With r²SCAN+rVV10, we obtain for the reaction SiH2Cl2(g) → SiH2Cl* + Cl* (dissociative adsorption) at the two atoms of one dimer (bare Si and bare Si) on Si(001)-(2×1) with all other surface sites capped by H (surface cell area 2.36 nm²) (remark: not checked against measurements) a reactant adsorption energy (negative if bound) of -0.39 eV and a product energy referenced to the separated reactants of -2.42 eV.
Calculations on the reaction O-TaCl4* + AlMe3 → O-TaMeCl3* + AlMe2Cl (ligand swap with a co-reactant; following O-H* + TaCl5 → O-TaCl4* + HCl; the grafted Ta is bonded to one O and one OH of the surface) on α-cristobalite SiO2(101) with 4.9 single silanols per nm² (1.63 nm² cell) with rev-vdW-DF2//r²SCAN+rVV10 (remark: not checked against measurements) yield a reactant adsorption energy (negative if bound) of -0.90 eV, a ΔE_rxn from the separated reactants to the separated products of -0.14 eV, a reaction energy from separated reactants to separated products, best site found of -0.28 eV, a reaction energy excluding product desorption (separated reactants to adsorbed products) of -1.33 eV and a product desorption energy of 1.19 eV.